First-principles data

Crystal; System; Theory; Remark; Result
V_O+NH defect near the interface of an Al2O3 layer on Si(001); 0.2 Å into the amorphous Al2O3 from interface 1, the upper (001) face of silicon against Al2O3; TASK; "one site in one model; one charge is only metastable; the passivant doesn't stay bonded at the defect; its rebonding leaves an atom further out short of a bond; the same calculation in HSE06 missed its lab check"; "transition level above valence band of Si (0/-1) 1.19 eV; transition level above valence band of Si (0/-2) 1.25 eV; transition level above valence band of Si (-1/-2) 1.31 eV"
Sb2Te3; recoiling Sb atom, tetradymite structure, recoiling atom with 6 Te bonds, 140-atom supercell, 0 K, at the r2SCAN+rVV10 lattice, PKA moving along [-0.49 -0.51 1 -0.26], 24° from the nearest bond, trajectory line 1.3 Å from the Te atom 2.9 Å ahead, single trajectory, PKA energy 13.1 eV; r²SCAN molecular dynamics; -; "potential energy over the perfect crystal's (at 7.67 fs) 0.24 eV; potential energy over the perfect crystal's (at 10.16 fs) 0.43 eV; potential energy over the perfect crystal's (at 15.21 fs) 1.07 eV; potential energy over the perfect crystal's (at 23.13 fs) 2.99 eV; potential energy over the perfect crystal's (at 35.79 fs) 6.00 eV; potential energy over the perfect crystal's (at 52.66 fs) 4.22 eV"